Calculated properties

Hf2ZrSe4Te2 (space group P3m1), -1% biaxial strain in the (0001) plane | rev-vdW-DF2 | cell volume per atom: 26.0 Å3/atom
Al2GaNAs2 (space group Immm), at 2 GPa | r2SCAN | cell volume per atom: 14.6 Å3/atom
Al2As3In (space group P3m1), [0001] axis strained uniaxially by +2.4% | SevenNet-l3i5 (machine-learned potential) | ΔE vs. the undeformed cell: 3.998 meV per atom | uniaxial stress σ (positive in tension): 2.080 GPa
Sr3ZrRhO7 (space group I4mm) | HSE06 | calculated band gap: 0.00 eV